(11-20)-oriented 1H-CaAlSi surface, film 10.5 angstroms in thickness by DFT-PBE → surface formation energy 0.98 J m⁻²
MoN (molybdenum mononitride) (P63/mmc), (11-20) surface plane, film 7.1 angstroms in thickness by DFT-PBE → surface formation energy 2.29 J m⁻²
(001)-oriented TiNiSi2 surface (Pmmn), film 4.8 angstroms in thickness by DFT-PBEsol → surface formation energy 1.26 J m⁻²
(100)-oriented GeSiO4 surface (Cmmm), film 6.1 angstroms in thickness by DFT-r2SCAN → surface formation energy 1.08 J m⁻²
(001)-oriented HfPtSi surface (Pnma), film 3.8 angstroms in thickness by DFT-PBE → surface formation energy 2.14 J m⁻²
galena (lead(II) sulfide), (001) surface plane, film 14.6 angstroms in thickness by MACE-MPA-0 (machine-learned potential) → surface formation energy 0.20 J m⁻²
(11-20)-oriented BaSrF4 surface (R-3m), film 6.4 angstroms in thickness by DFT (LDA) → surface formation energy 0.71 J m⁻²
(100)-oriented WTi5C6 surface (C2/m), film 12.8 angstroms in thickness by DFT (LDA) → surface formation energy 2.05 J m⁻²
Fe (Fm-3m), (110) surface, 12.0 Å film by DFT-PBE (remark: doubtful: it includes the strain energy of another functional's geometry) → surface formation energy 3.18 J m⁻² [experiment: Fe (Im-3m): mean surface energy 1.95 J/m² (in ultra high vacuum or helium)]
(001)-oriented CoNiAl2 surface (Cmcm), film 6.1 angstroms in thickness by DFT-PBE → surface formation energy 1.73 J m⁻²
(0001)-oriented ScInO3 surface (R-3), film 18.9 angstroms in thickness by MACE-MPA-0 (machine-learned potential) → surface formation energy 1.33 J m⁻²
(110)-oriented SnGeTe2 surface (P4/mmm), film 12.2 angstroms in thickness by WC → surface formation energy 0.24 J m⁻²